formula & case & functional & remark & s contribution to the local spin moment in the PAW sphere [electrons] & l = 1 projected spin population in the atom's PAW augmentation sphere [electrons] & d spin density integrated over the atom's PAW sphere [electrons] \\
\hline
amorphous InGaZnO4 & Zn atom (neighbours O at 1.92, 1.97 and 1.98 Å; H at 1.65 and 1.75 Å; nearest metal Zn at 2.95 Å; 1.65 Å from the defect) at an O vacancy holding two H (charge +1; as two H on metals; the missing O was bonded to 3 In and 1 Zn; nearest metals Zn at 1.7 Å, In at 2.3 Å, In at 2.3 Å, In at 2.5 Å and Zn at 3.0 Å) & HSE06 on r2SCAN geometries & a learned potential made the glass; the structure isn't a minimum in HSE06; this form is never the stable one in HSE06 & -0.015 & 0.000 & 0.078 \\